Computed values

Within PET-OMat-S (machine-learned potential), the (11-20) surface of SnGe (R-3m) (8.6 Å film, hydrogen-capped) is found to have a surface energy relative to the bulk and H2 molecules of 0.210 J/m².
Within MACE-MPA-0 (machine-learned potential), the (100) surface of Cd5S4Se (Imm2) (8.3 Å film) is found to have a surface energy of 0.3 J/m2.
Mo₃S₈Ta (P6̄m2) was studied in r2SCAN+rVV10, where its density of states within about 0.4 eV of the Fermi level equals 0.167 states/eV per atom.
Within PBE+D3, the (11-20) surface of Al2NP (R3m) (8.6 Å film) is found to have a computed band gap of 0.7 eV.
Within PW91, thortveitite-type cadmium pyroarsenate is found to have a computed widest gap near the Fermi level of 1.311 eV and a computed gap between filled and empty levels of 1.311 eV.
Within DFT-PBEsol, a Cl_O center (site 2 of 3) in ordered Ta₀.₂₅Nb₀.₇₅O₂ (Cmmm) (1 in 16) is found to have a density of states within about 0.4 eV of the Fermi level of 0.359 states/eV per atom.
A sheet of Hf3ZrSe8 (P2/m) (1 layer) was studied in PBE+D3(BJ), where its mean distance to the nearest neighbour equals 2.675 Å, its height between the outermost atoms equals 3.181 Å, its lattice constant a equals 3.746 Å and its lattice constant b equals 12.93 Å.
Within DFT-PBEsol, a Zr_Ta center in gamma′-Co₃Ta (1 in 8) is found to have a substitution energy of 0.4 eV.
Within DFT-PBEsol, C₅TaZr₄ (I4/mmm) is found to have a bulk modulus of 257 GPa.
The (100) surface of PdAg2 (C2/m) (8.5 Å film) was studied in DFT-PBEsol, where its mean distance to the nearest neighbour equals 2.744 Å, its distance between the film's outermost nuclei equals 6.999 Å and its shortest distance between two atoms equals 2.717 Å.
Within DFT-PBEsol, Pd (Fm-3m) (remark: doubtful) is found to have a density of states within about 0.4 eV of the Fermi level of 1.654 states/eV per atom.
Within SevenNet-l3i5 (machine-learned potential), an I_S center in ordered WS₀.₅Te₁.₅ (P3m1) (1 in 4) (remark: doubtful: it includes the strain energy of another functional's geometry) is found to have a substitution energy of 0.9 eV.
The (010) surface of orthorhombic cobalt ditelluride (12.6 Å film) was studied in DFT-PBE, where its density of states within about 0.2 eV of the Fermi level equals 0.511 states/eV per atom.
Within AM05, the (112̄0) surface of BiGa₂P (R3m) (6.3 Å film) (remark: doubtful: it includes the strain energy of another functional's geometry) is found to have a surface energy of 0.4 J/m2.
A neutral Sb_In center (site 6 of 6) in AsIn₆P₃Sb₂ (P3m1) (36-atom cell, from the pure elements) was studied in SevenNet-0 (machine-learned potential), where its defect formation energy equals 0.9 eV.
The (110) surface of ordered Hf₀.₅Ti₀.₅O₂ (Pmc2₁) (3.6 Å film) was studied in DFT-PBEsol, where its mean distance to the nearest neighbour equals 1.868 Å, its distance between the film's outermost nuclei equals 2.509 Å and its shortest distance between two atoms equals 1.831 Å.